crystal  case  method  remark  log10 of the upper-bound first-order rate constant (s⁻¹) in the high-pressure limit at 200 °C  log10 of the upper-bound first-order rate constant (s⁻¹) in the high-pressure limit at 300 °C  log10 of the upper-bound first-order rate constant (s⁻¹) in the high-pressure limit at 400 °C
gas-phase reaction [Zn(OtBu)2]2 → 2 Zn(OtBu)2  -  a collision-limit estimate on ωB97M(2)//PBE0-D3(BJ)  not checked against measurements  1.1  4.6  7.0
gas-phase reaction [Sr(NMe2)2]2 → 2 Sr(NMe2)2  -  a collision-limit estimate on CCSD(T)//PBE0-D3(BJ)  not checked against measurements  -12.5  -7.1  -3.2
gas-phase reaction [La(OiPr)3]2 → 2 La(OiPr)3  -  a collision-limit estimate on r2SCAN-D4//PBE0-D3(BJ)  not checked against measurements  -1.5  2.7  5.6
gas-phase reaction AuMe(PF3) → AuMe + PF3  -  a collision-limit estimate on ωB97M-V//PBE0-D3(BJ)  not checked against measurements  2.4  5.1  7.0
gas-phase reaction [Mg(SH)2]2 → 2 Mg(SH)2  -  a collision-limit estimate on r2SCAN-D4//PBE0-D3(BJ)  not checked against measurements  -1.5  2.0  4.4
gas-phase reaction Al(Me-amd)3 → Al(Me-amd)2 + Me-amd  Me-amd: N,N'-dimethylacetamidinato  a collision-limit estimate on PBE0-D3(BJ)  not checked against measurements  -28.3  -19.8  -13.8
gas-phase reaction SiMe3(NHSiMe3) → SiMe3 + NHSiMe3  -  a collision-limit estimate on PBE0-D3(BJ)  not checked against measurements  -30.7  -21.8  -15.6
gas-phase reaction [Zn(NMe2)2]2 → 2 Zn(NMe2)2  -  a collision-limit estimate on CCSD(T)//PBE0-D3(BJ)  not checked against measurements  0.3  3.5  5.8